Simulation summary

Crystal	Space group	Case	Theory	Remark	Result
monoclinic HfO2	P21/c	O monovacancy neighboring a S substitutional on O, in its lowest form at each charge	HSE06	not checked against measurements	relaxation volume in charge state +2 with the Fermi level at the valence band maximum 8.2 Å^3; ΔV_rel (q = +2, EF = EC) 8.3 Å^3; dE_f/dε_∥ ((001) biaxial strain, tension positive, charge state +2, EF = E_VBM) -145 meV/%; strain derivative of the defect formation energy under uniaxial tension along [100], charge state +2, Fermi level at the VBM -52 meV/%
anatase (TiO2)	-	N substitutional on O, net spin 0 μB at charge +7 and 1 μB at charge +6	HSE06 + one-dimensional multiphonon theory	it has rearranged away from the named sites; the same atoms are lower as another defect; one charge is never the lowest (negative U); an unsure charge correction; one vibration describes it poorly; from an extrapolated curve; other routes probably dominate; such values missed their lab check badly, and real capture can be far faster	direct NMP electron capture cross section, 300 K, charge state +7 1.2e-14 cm²; direct NMP electron capture cross section, 150 K, charge state +7 2.9e-14 cm²; direct NMP electron capture cross section, 450 K, charge state +7 7.1e-15 cm²; electron capture coefficient Cn at 300 K by direct multiphonon capture, initial charge state +7 1.6e-07 cm³/s; apparent activation energy for thermally activated electron capture, from σn(T) near 300 K, capture at charge +7 -0.03 eV
amorphous In-Ga oxide (In:Ga = 2:1)	-	In atom (bonded to 6 O; 2.96 Å from the defect) at interstitial H (charge +1; as a hydroxyl; nearest metals In at 2.5 Å, In at 2.5 Å, In at 2.8 Å, In at 3.0 Å and In at 3.1 Å)	r2SCAN	such values missed their lab check, which had only other elements; a learned potential made the glass	indium-115 quadrupolar coupling C_Q -90 MHz; ηQ 0.66
N_Si with additional H near the SiO2/Si(001) interface of model 2	-	3.1 Å into the Si from interface 1	r2SCAN	one site in one model; not checked against measurements	hydrogen binding energy (positive when bound, relative to the free atom) for a charge-conserving reaction at q = 0 3.14 eV; Eb vs. free H atom (EF = EV of Si, positive if bound) 3.14 eV; hydrogen binding energy referenced to the free atom for a Fermi level in the middle of the silicon band gap (positive when bound) 3.14 eV; E_bind (isolated H atom reference, EF = E_CBM(Si), > 0 if bound) 3.04 eV